Simulation summary

## fergusonite LaNbO4 in C2/c, Se substituting for Nb, 1 in 4
AM05 results
total spin moment per cell: 1 Bohr magnetons
maximum atom-resolved spin moment: 0.233 Bohr magnetons